When the etch step *Ga + *OH + HF(g) + H2O(g) → *Ga-F + H2O(g) + H2O(g) (HF turning OH into H2O, with H2O as the proton's relay) on OH/H2O-terminated GaN(0001) (3:1 ratio, one ligand on every top Ga) (cell area 1.05 nm²) is calculated with r²SCAN+rVV10 (remark: the polar slab has an unscreened field; the surface is metastable, as it has a lower form), the ZPE correction to the transition-state energy (vs. separated reactants) is 0.20 eV and the reaction ZPE change, ΔZPE_rxn (separated products minus separated reactants) is 0.02 eV.